[r²SCAN] V4ZnGeC2 (P-6m2): Re(ε) at 633 nm = -1.1, imaginary part of the relative permittivity at 633 nm = 25
[r²SCAN] Pt7AlSn2 (I4/mmm): Re(ε) at 633 nm = -4.3, imaginary part of the relative permittivity at 633 nm = 22
[r²SCAN] MgRhPt3 (Cmcm): Re(ε) at 633 nm = -12, imaginary part of the relative permittivity at 633 nm = 30
[r²SCAN] Ba2Pd3ZnSn4 (P-4m2): Re(ε) at 633 nm = -7.8, imaginary part of the relative permittivity at 633 nm = 14
[r²SCAN] La2Ni3Ge5 (Ibam): Re(ε) at 633 nm = 2.1, imaginary part of the relative permittivity at 633 nm = 19
[r²SCAN] Sc2VRu5B2 (P4/mbm): Re(ε) at 633 nm = 13, imaginary part of the relative permittivity at 633 nm = 30
[r²SCAN] PdZn2 (C2/c): Re(ε) at 633 nm = -8.7, imaginary part of the relative permittivity at 633 nm = 19
[r²SCAN] Y6PdSe2S3 (C2/m): Re(ε) at 633 nm = -5.0, imaginary part of the relative permittivity at 633 nm = 7.0
[r²SCAN] LaMgGeSi (I41/amd): Re(ε) at 633 nm = 5.5, imaginary part of the relative permittivity at 633 nm = 21
[r²SCAN] MoCr2MnAl2 (P4mm): Re(ε) at 633 nm = 13, imaginary part of the relative permittivity at 633 nm = 25
[r²SCAN] Ca2Rh5Ge4 (Fmmm): Re(ε) at 633 nm = -2.3, imaginary part of the relative permittivity at 633 nm = 13
[r²SCAN] HoRh (Pm-3m): Re(ε) at 633 nm = -5.8, imaginary part of the relative permittivity at 633 nm = 9.4
[r²SCAN] Zr3NbBi (C2/m): Re(ε) at 633 nm = 2.7, imaginary part of the relative permittivity at 633 nm = 25
[r²SCAN] Nb4GeC2Sb (P-6m2): Re(ε) at 633 nm = -0.86, imaginary part of the relative permittivity at 633 nm = 22
[r²SCAN] CaNi6Ga6 (Immm): Re(ε) at 633 nm = -9.6, imaginary part of the relative permittivity at 633 nm = 16
[r²SCAN] Mg2Ni2Ga (C2/c): Re(ε) at 633 nm = -6.6, imaginary part of the relative permittivity at 633 nm = 18
[r²SCAN] LaPdAlSi2 (I-4m2): Re(ε) at 633 nm = 3.6, imaginary part of the relative permittivity at 633 nm = 17
[r²SCAN] Ti3AuC (Pm-3m): Re(ε) at 633 nm = 13, imaginary part of the relative permittivity at 633 nm = 30
[r²SCAN] La2NiGa2 (C2/m): Re(ε) at 633 nm = -1.5, imaginary part of the relative permittivity at 633 nm = 17
[r²SCAN] Y5Rh2Sb (I4/mcm): Re(ε) at 633 nm = 1.3, imaginary part of the relative permittivity at 633 nm = 16
[r²SCAN] Hf3Pt4 (R-3): Re(ε) at 633 nm = 1.7, imaginary part of the relative permittivity at 633 nm = 20
[r²SCAN] La4AgIn12 (Im-3m): Re(ε) at 633 nm = -16, imaginary part of the relative permittivity at 633 nm = 22
[r²SCAN] LaAu3Sn2 (Immm): Re(ε) at 633 nm = -12, imaginary part of the relative permittivity at 633 nm = 20
[r²SCAN] LaAg10Zn2 (Fmmm): Re(ε) at 633 nm = -15, imaginary part of the relative permittivity at 633 nm = 12
[r²SCAN] Mg4Pt5Cu (P4/mmm): Re(ε) at 633 nm = -7.5, imaginary part of the relative permittivity at 633 nm = 19
[r²SCAN] Ti5NbRh6 (Immm): Re(ε) at 633 nm = -1.2, imaginary part of the relative permittivity at 633 nm = 27
[r²SCAN] Ba2Mg6ZnGa (R-3m): Re(ε) at 633 nm = -11, imaginary part of the relative permittivity at 633 nm = 24
[r²SCAN] Sc4AgZn3 (R-3m): Re(ε) at 633 nm = 0.69, imaginary part of the relative permittivity at 633 nm = 14
[r2SCAN+rVV10] CaYRh (I4mm): Re(ε) at 633 nm = -6.1, imaginary part of the relative permittivity at 633 nm = 12
[r²SCAN] Ca2Au4InGa3 (P-4m2): Re(ε) at 633 nm = -11, imaginary part of the relative permittivity at 633 nm = 21
[r2SCAN+rVV10] BaAgSb2 (P4/nmm): Re(ε) at 633 nm = 0.40, imaginary part of the relative permittivity at 633 nm = 3.6
[r²SCAN] Ca3AuGe3 (C2/m): Re(ε) at 633 nm = 12, imaginary part of the relative permittivity at 633 nm = 13